First-principles data

- Ta2TiO6 in Cm: LDA density of states within about 0.4 eV of the Fermi energy 0.319 states/eV per atom
- orthorhombic ordered LaAs0.8Sb0.2 in Immm, orthorhombic: TPSS density of states within about 0.2 eV of the Fermi energy 0.114 states/eV per atom
- Mg5Pt6Al in Immm: r²SCAN+rVV10 volume per atom 15.1 Å³ per atom
- SrAg2GeS2Se2 in P1, -3% biaxial strain in the (010) plane: r2SCAN unit-cell parameter a 6.728 Å, b 7.475 Å, lattice parameter c 7.612 Å, crystallographic density D_x 5.188 g/cm³, average nearest-neighbor distance 2.423 Å, minimum first-shell distance around S 2.215 Å